* indium gallium oxide (amorphous, 1 In per 2 Ga), O atom (bonded to 1 In and 2 Ga; 2.21 Å from the defect) at interstitial H (charge +1; as a hydroxyl; nearest metals Ga at 2.3 Å, Ga at 2.4 Å, In at 2.8 Å, Ga at 3.0 Å and Ga at 3.0 Å): r2SCAN (remark: such values missed their lab check; a learned potential made the glass) nuclear quadrupole coupling constant C_Q of ¹⁷O 4.76 MHz, electric field gradient asymmetry parameter 0.80
* gallium zinc oxide (amorphous, 2 Ga per 1 Zn), O atom (neighbours Ga at 1.92 Å (which has 4 O), Zn at 1.95 Å (3 O), Zn at 2.00 Å (4 O), Ga at 2.12 Å (5 O); 2.38 Å from the defect) at an O vacancy holding two H (charge 0; as two H on metals; the missing O was bonded to 2 Ga and 1 Zn; nearest metals Ga at 2.0 Å, Zn at 2.0 Å, Ga at 2.3 Å, Ga at 3.2 Å and Ga at 3.2 Å): LAK on r2SCAN geometries (remark: such values missed their lab check; a learned potential made the glass; the sign means little, as η is near 1) nuclear quadrupole coupling constant C_Q of ¹⁷O -2.39 MHz, electric field gradient asymmetry parameter 0.97
* amorphous In-Zn oxide (In:Zn = 1:1), O atom (bonded to 1 In and 3 Zn at 1.96 to 2.13 Å), defect-free, quenched sample 6: r2SCAN (remark: such values missed their lab check; a learned potential made the glass; the sign means little, as η is near 1) nuclear quadrupole coupling constant C_Q of ¹⁷O -2.11 MHz, electric field gradient asymmetry parameter 0.92
* amorphous In2O3, O atom (bonded to 3 In; 3.14 Å from the defect) at an O vacancy holding one H (charge +1; as H on metal; the missing O was bonded to 4 In; nearest metals In at 2.0 Å, In at 2.3 Å, In at 2.4 Å, In at 2.8 Å and In at 4.0 Å): r2SCAN (remark: such values missed their lab check; a learned potential made the glass) nuclear quadrupole coupling constant C_Q of ¹⁷O 5.62 MHz, electric field gradient asymmetry parameter 0.42